Calculations on a Hf atom (in C11H24HfN3; bonded to 3 N and 5 C, and to 2 O of the surface) of reacted HfCp(NMe2)3 (split into C9H17HfN2 (on O) and C2H7N (with H from the slab, with no bond to the surface)) on non-crystalline HfO2 carrying 6.7 OH per nm² of surface (coverage 0.84 × 10¹⁴ cm⁻²) with r²SCAN ΔSCF on r²SCAN+rVV10 geometries (remark: its lab check passed, but had no case like this; one small patch, and a learned potential made the glass; other products may be lower; less sure for a transition metal in a compound) yield an E_B(Hf 4f7/2) − E_B(substrate Hf 4f7/2) of -0.58 eV, an initial-state component of the Hf 4f7/2 binding energy shift with respect to the substrate line of -0.47 eV and a Hf 4f7/2 XPS shift due to final-state effects, measured from the substrate's own peak of -0.11 eV.